Computed values

Formula & Symmetry & Case & Theory & Near-Fermi-level density of states (DOS, window half-width ≈ 0.4 eV) [states/eV per atom] \\
\hline
PdZn3 & C2/m & neutral Zn vacancy (site 3 of 3), 32-atom cell & PBEsol & 0.309 \\
uranium trisilicide (USi3) & Pm-3m, No. 221 & Lu replacing U (LuU), 1 out of 8 & PBEsol & 0.793 \\
Cd4SnSe5 & C2/m, No. 12 & - & r²SCAN+D3(BJ)-ATM & 0.096 \\
Sc6Te5BrS6 & P-1, No. 2 & far configuration & MS0 & 0.248 \\